orthorhombic Ni5Mn3 (space group #65), -1% [010] uniaxial strain by PBEsol => longest Ni–X distance (X = first-shell neighbor) 2.589 Å, mean lateral strain ε_lat 0.375 %
monoclinic Al6Cu3Ni2Co (space group #6), +1.5% equibiaxial strain in (001) by PBEsol => longest Ni–X distance (X = first-shell neighbor) 2.533 Å, perpendicular strain ε_⊥ along the (001) normal -1.484 %
orthorhombic In3Ni5 (space group #65), -0.8% equibiaxial strain in (010) by r2SCAN => longest Ni–X distance (X = first-shell neighbor) 2.827 Å, perpendicular strain ε_⊥ along the (010) normal 0.872 %
monoclinic NiPdCoFe (space group #10), +1% equibiaxial strain in (001) by PBEsol => longest Ni–X distance (X = first-shell neighbor) 2.637 Å, perpendicular strain ε_⊥ along the (001) normal -0.583 %
Ni8Zn5HgGe2 (space group Cmmm), +0.8% biaxial strain in the (001) plane by r2SCAN => longest Ni–X distance (X = first-shell neighbor) 3.029 Å, perpendicular strain ε_⊥ along the (001) normal -1.423 %
orthorhombic Al3Cu2NiHfSc2 (space group #38), +1.2% equibiaxial strain in (001) by r2SCAN => longest Ni–X distance (X = first-shell neighbor) 2.806 Å, perpendicular strain ε_⊥ along the (001) normal -1.012 %
monoclinic NiAlNa2O4 (space group #10), pressure: 6 GPa by r2SCAN (remark: not the ground state) => longest Ni–X distance (X = first-shell neighbor) 2.000 Å, relative volume variation -3.750 %
monoclinic Cu5NiRu2 (space group #12), pressure: 5 GPa by r2SCAN => longest Ni–X distance (X = first-shell neighbor) 2.960 Å, relative volume variation -2.316 %
orthorhombic Ni4PdCo2Pt (space group #47), -0.5% [100] uniaxial strain by PBEsol => longest Ni–X distance (X = first-shell neighbor) 2.553 Å, mean lateral strain ε_lat 0.192 %
orthorhombic NiPtRhOs (space group #47), +1.2% equibiaxial strain in (010) by r2SCAN => longest Ni–X distance (X = first-shell neighbor) 2.703 Å, perpendicular strain ε_⊥ along the (010) normal -1.145 %
orthorhombic Ni7Co3 (space group #38), +2% [100] uniaxial strain by PBEsol => longest Ni–X distance (X = first-shell neighbor) 2.485 Å, mean lateral strain ε_lat -0.682 %
orthorhombic Ni6PdFe5 (space group #65) by PBEsol => longest Ni–X distance (X = first-shell neighbor) 2.586 Å